Calculated properties

According to ωB97M-V/SMD//B3LYP-D4 with 12 explicit outer waters, aqueous [Cu(SO4)(H2O)2]⁻ (T-shaped, singlet, ligand bound by 1 sulfuryl O; ligand, in any protonation state: sulfate) has a total IAO charge on the outer water molecules of -0.18 e.